First-principles data

| Compound | Space group | Theory | Result |
|---|---|---|---|
| CrPd4Ag | Pmmm | r2SCAN | elastic constant (C44) 69.9 GPa; elastic constant (C55) 31.0 GPa; elastic constant (C66) 80.3 GPa |
| LaCo5Si3 | Cmcm | r2SCAN | elastic constant (C44) 26.5 GPa; elastic constant (C55) 100 GPa; elastic constant (C66) 84.5 GPa |
| NiIrSn4 | P4/mmm | r2SCAN | elastic constant (C11) 164 GPa; elastic constant (C12) 88.0 GPa; elastic constant (C13) 79.2 GPa; elastic constant (C33) 178 GPa; elastic constant (C44) 42.3 GPa; elastic constant (C66) 46.3 GPa |
| Cl1 Eu2 H3 | #164 | r2SCAN | elastic constant (C11) 91.2 GPa; elastic constant (C12) 30.5 GPa; elastic constant (C13) 21.0 GPa; elastic constant (C33) 72.4 GPa; elastic constant (C44) 29.1 GPa; elastic constant (C14) 11.1 GPa |
| Ge1 Pd5 Sc6 | #71 | r2SCAN | elastic constant (C44) 40.5 GPa; elastic constant (C55) 26.8 GPa; elastic constant (C66) 43.3 GPa |
| Cr1 Mn1 W1 | #74 | r2SCAN | elastic constant (C44) 76.4 GPa; elastic constant (C55) 120 GPa; elastic constant (C66) 90.0 GPa |
| Sr8Rh2Pd | P-1 | r2SCAN | elastic constant (C11) 24.0 GPa; elastic constant (C12) 13.7 GPa; elastic constant (C13) 10.9 GPa; elastic constant (C22) 38.1 GPa; elastic constant (C23) 12.9 GPa; elastic constant (C33) 36.6 GPa |
| Rh1 Si1 Sr2 | #160 | r2SCAN+rVV10 | elastic constant (C11) 66.7 GPa; elastic constant (C12) 41.9 GPa; elastic constant (C13) 10.4 GPa; elastic constant (C33) 47.3 GPa; elastic constant (C44) 3.9 GPa; elastic constant (C14) 1.7 GPa |
| Ca4Ti3SnSi4O20 | P-1 | r2SCAN | elastic constant (C24) -36.1 GPa; elastic constant (C25) -4.5 GPa; elastic constant (C26) -22.2 GPa; elastic constant (C34) 13.5 GPa; elastic constant (C35) 7.2 GPa; elastic constant (C36) -10.3 GPa |
| Au1 Bi1 Pd3 | #11 | r2SCAN | elastic constant (C11) 163 GPa; elastic constant (C12) 116 GPa; elastic constant (C13) 129 GPa; elastic constant (C22) 208 GPa; elastic constant (C23) 111 GPa; elastic constant (C33) 175 GPa |
| C19H12CoN4O4 | #9 | r2SCAN+rVV10 | elastic constant (C44) 8.6 GPa; elastic constant (C55) 2.3 GPa; elastic constant (C66) 1.9 GPa; elastic constant (C15) 4.3 GPa; elastic constant (C25) 1.0 GPa; elastic constant (C35) 0.8 GPa |
| Na3 O11 P3 Th1 | #2 | r2SCAN | elastic constant (C24) 0.8 GPa; elastic constant (C25) 4.4 GPa; elastic constant (C26) -6.8 GPa; elastic constant (C34) -5.5 GPa; elastic constant (C35) 1.2 GPa; elastic constant (C36) 0.1 GPa |